First-principles data

According to PBE0-D3(BJ)//ωB97X-D3(BJ), the gas-phase dissociative electron attachment e⁻ + Mo(iPr)Cl5 → Mo(iPr)Cl4⁻ + Cl (remark: not checked against measurements) has a 0 K thermochemical limit for the reaction of -2.03 eV.
At the PBE0-D3(BJ)//ωB97X-D3(BJ) level, dissociative electron attachment to gas-phase SbCl2(NCO) producing SbCl2⁻ and NCO (remark: not checked against measurements; a ground state's spin is unsure) shows a 0 K thermochemical limit for the reaction of 1.53 eV.
At the r2SCAN-D4//ωB97X-D3(BJ) level, the ionizing collision of an electron with a free CH3Cl molecule producing CH2Cl + H⁺ + 2e shows a 0 K thermochemical limit for the reaction of 17.58 eV.
According to ωB97M-V//ωB97X-D3(BJ), the gas-phase ion-pair formation e⁻ + TaF5(thf) → TaF4(thf)⁺ + F⁻ + e⁻ (thf: tetrahydrofuran) (remark: not checked against measurements) has a 0 K thermochemical limit for the reaction of 9.02 eV.
According to PBE0-D3(BJ)//ωB97X-D3(BJ), the gas-phase dissociative electron attachment e⁻ + RhCp(PF3) → Rh(PF3) + Cp⁻ (remark: not checked against measurements; a ground state's spin is unsure) has a 0 K thermochemical limit for the reaction of 1.11 eV.
According to ωB97M-V//ωB97X-D3(BJ), the gas-phase ion-pair formation e⁻ + GeMe2(vinyl) → GeMe2⁺ + C2H3⁻ + e⁻ (remark: not checked against measurements) has a 0 K thermochemical limit for the reaction of 9.53 eV.
According to r2SCAN-D4//ωB97X-D3(BJ), the gas-phase ion-pair formation e⁻ + Al(NEt2)3 → Al(NEt2)2⁻ + NEt2⁺ (rearranged) + e⁻ (remark: not checked against measurements) has a 0 K thermochemical limit for the reaction of 7.81 eV.
According to PBE0-D3(BJ)//ωB97X-D3(BJ), the gas-phase dissociative ionization e⁻ + RhCp(CO)(PH3) → Rh(CO)(PH3) + Cp⁺ + 2 e⁻ (remark: not checked against measurements) has a 0 K thermochemical limit for the reaction of 11.77 eV.
At the B2GP-PLYP-D3(BJ)//ωB97X-D3(BJ) level, the gas-phase dissociative ionization e⁻ + Ni(dmap)2 → Ni(dmap)⁺ + dmap + 2 e⁻ (dmap: 1-dimethylamino-2-propoxo) (remark: not checked against measurements) shows a 0 K thermochemical limit for the reaction of 11.19 eV.
At the B2GP-PLYP-D3(BJ)//ωB97X-D3(BJ) level, the electron-induced dipolar dissociation of gaseous RuS3 into S⁻ and rearranged RuS2⁺ (remark: not checked against measurements; the double hybrid and the other functionals disagree) shows a 0 K thermochemical limit for the reaction of 11.16 eV.
At the ωB97M-V//ωB97X-D3(BJ) level, gas-phase OH⁺ formation via e⁻ + Te(OH)2 → Te(OH) + OH⁺ + 2e⁻ (remark: not checked against measurements) shows a 0 K thermochemical limit for the reaction of 15.79 eV.
At the r2SCAN-D4//ωB97X-D3(BJ) level, the gas-phase dissociative electron attachment e⁻ + Ag(allyl) → Ag + allyl⁻ (remark: not checked against measurements) shows a 0 K thermochemical limit for the reaction of 0.82 eV.